At the RPBE//rev-vdW-DF2 level, the surface reaction SiF3CH3_ads → CH3_ads + SiF3_ads on NbSi2(10-12), Si termination (remark: not checked against measurements) shows a ΔE_r (each adsorbed species calculated separately) of 0.05 eV. According to PBEsol on r2SCAN geometries, the model's only W atom bonded to 13 W and one Zr in the electrode in a stack of metal–insulator–metal stack of o-Hf0.5Zr0.5O2 with W(001) as both electrodes (remark: atoms' shifts narrowly missed their lab check; one small model of the interface) has a W 4f XPS chemical shift in the initial-state picture, measured from the mean line position inside the electrode of -0.02 eV. According to LAK on r2SCAN geometries, an O atom (neighbours Zn at 1.93 Å (which has 4 O), Zn at 2.00 Å (4 O), Zn at 2.17 Å (4 O), In at 2.23 Å (4 O); 2.59 Å from the defect) at interstitial H (charge -1; as H on metal; nearest metals Zn at 1.6 Å, In at 1.9 Å, Zn at 2.7 Å, Zn at 2.8 Å and Zn at 2.8 Å) in a-In-Zn-O (cation ratio In:Zn = 1:2) (remark: such values missed their lab check; a learned potential made the glass; the structure isn't a minimum in HSE06; usually not the lowest form at this charge) has a ¹⁷O QCC (C_Q) of 1.05 MHz and an EFG asymmetry parameter η of 0.28. According to optB88-vdW//rev-vdW-DF2, decomposition of adsorbed CHC(CF3)O to adsorbed CF3CO and adsorbed CH on the Ir(211) surface (remark: the same calculation in rev-vdW-DF2 missed its lab check) has an E_TS − E_IS, with the adsorbed reactant as initial state of 0.96 eV. At the transition-state theory on optB88-vdW//r2SCAN+rVV10 level, the reaction HfCp(NMe2)3 → Hf(C5H5)(NMe2)2* + NMe2* (HfCp(NMe2)3 = (cyclopentadienyl)tris(dimethylamido)hafnium) at a full inhibitor layer of ethanethiol (bound by EtSH → C2H5S* + ½ H2; 6.3 per nm²) on bare Ru(0001) (1.57 nm² cell, gas at 10 Pa) (remark: not checked against measurements; from a constrained structure, not a true saddle; with estimated vibrations) shows a lg(k/s⁻¹) for the reaction starting from the adsorbed state, 250 °C of -46.7. At the r2SCAN meta-GGA level, Al3Sc(111)/WC-type TaN(0001) CSL heterointerface (Ta-terminated TaN) with interstitial F (solute coverage 1 atom per 0.87 nm², 1:4 coincidence cell, 0° rotation, TaN strained -1.6% and -1.6%) (remark: this method missed its lab check; an idealized interface, with no sites tried inside the TaN; the host has moments that may be an artifact; the conductor would break within itself first) shows a Rice-Wang strengthening energy per solute atom (positive = strengthening, negative = embrittling), solute remaining on the Al3Sc surface of -2.27 eV and an areal change in work of separation caused by the solute (negative if embrittling), solute on the Al3Sc fracture surface of -0.42 J/m². At the DD-PBE0 level, amorphous indium zinc oxide (In:Zn = 1:3 in atomic ratio) with interstitial fluorine (at a site where it rests at charge -1 as a fluoride ion, with F bonded to In at 2.27 Å, Zn at 2.31 Å, Zn at 2.34 Å, In at 2.39 Å, Fermi level at the conduction band minimum, against ½F2) (remark: a learned potential made the glass; not checked against measurements; one site in one model) shows a defect formation energy E^f[X^q] for q = -1 of -2.88 eV. At the optB88-vdW//rev-vdW-DF2 level, SiH2(ads) → SiH(ads) + H(ads) on the Co(0001) surface (remark: not checked against measurements) shows a ΔE_r (each adsorbed species calculated separately) of -0.21 eV.